Computed values

When an O atom (bonded to 3 Ga; to 2 Ga and 1 Zn without the defect; 1.89 Å from the defect) at an O vacancy (charge +2; the missing O was bonded to 1 In and 2 Ga; nearest metals Ga at 1.9 Å, Ga at 2.0 Å, In at 2.6 Å, In at 3.0 Å and Zn at 3.5 Å) in InGaZnO$_{4}$ (amorphous, low density, 5.24 g/cm³) is calculated with HSE06 on r2SCAN geometries (remark: such values missed their lab check; a learned potential made the glass), the NQCC C_Q for ¹⁷O is 5.69 MHz.